Simulation summary

Task: estimate the r2SCAN+U result for the (010) surface of CsVF$_{4}$ [P2/c] (terminated by Cs over Cs and 4 F).
Answer: surface energy σ 0.37 J m-2

Q: What does r2SCAN meta-GGA give for the (011) surface of Sr$_{3}$Al$_{2}$Ge$_{2}$ [Immm] (terminated by half a layer of Sr over Sr and Ge)?
A: The surface energy σ is 0.89 J m-2.

Q: What does r2SCAN meta-GGA give for the (100) surface of bismuth tungstate [Aea2] (terminated by half a layer of O over O, Bi, W, Bi, O and 4 O)?
A: The surface energy σ is 0.79 J m-2.

Q: What does r2SCAN meta-GGA give for the (10-1) surface of Sc6GeS5 [C2/m] (ending in Sc6GeS5 over Sc6GeS5)?
A: The surface energy σ is 0.67 J m-2.

Q: What does r2SCAN+rVV10 give for the (001) surface of AsSe$_{2}$ [C2/m] (terminated by Se over Se and As)?
A: The surface energy σ is 0.17 J m-2.

Q: What does r2SCAN+rVV10 give for the (001) surface of SrSnS$_{2}$ [P2$_{1}$/c] (terminated by S over Sn)?
A: The surface energy σ is 0.54 J m-2.

Task: estimate the r2SCAN meta-GGA result for the (102) surface of Mg$_{2}$HgCdS$_{4}$ [I-42m] (terminated by Mg$_{2}$HgCdS$_{4}$ over Mg$_{2}$HgCdS$_{4}$).
Answer: surface energy σ 0.51 J m-2

Q: What does r2SCAN meta-GGA give for the (10-11) surface of β-diniobium carbide [P-31m] (terminated by Nb over Nb and C)?
A: The surface energy σ is 2.81 J m-2.

Task: estimate the r2SCAN meta-GGA result for the (10-1) surface of larnite (dicalcium silicate) (terminated by 2 O over O).
Answer: surface energy σ 0.93 J m-2

Q: What does r2SCAN meta-GGA give for the (010) surface of KCa(NH$_{2}$)$_{3}$ [P2$_{1}$/c] (terminated by H over KNH$_{3}$)?
A: The surface energy σ is 0.13 J m-2.

Q: What does r2SCAN+rVV10 give for the (111) surface of rock salt tin antimonide [Fm-3m] (terminated by half a layer of Sn over Sb)?
A: The surface energy σ is 0.72 J m-2.

Q: What does r2SCAN meta-GGA give for the (101) surface of CaRh$_{2}$Sn$_{2}$ [P4/nmm] (terminated by half a layer of Ca over RhSn)?
A: The surface energy σ is 1.11 J m-2.

Task: estimate the r2SCAN meta-GGA result for the (01-15) surface of Hf$_{2}$Al$_{4}$C$_{5}$ [R-3m] (terminated by Al over 2 C).
Answer: surface energy σ 1.75 J m-2

Q: What does r2SCAN meta-GGA give for the (021) surface of MnCo2 [Cmcm] (ending in Mn over Co)?
A: The surface energy σ is 2.50 J m-2.

Task: estimate the r2SCAN meta-GGA result for the (0001) surface of ScCo$_{3}$Si$_{2}$ [P6/mmm] (terminated by half a layer of ScSi$_{2}$ over 3 Co).
Answer: surface energy σ 2.91 J m-2

Task: estimate the r2SCAN+rVV10 result for the (331) surface of antifluorite rubidium selenide [Fm-3m] (terminated by Rb over Se).
Answer: surface energy σ 0.27 J m-2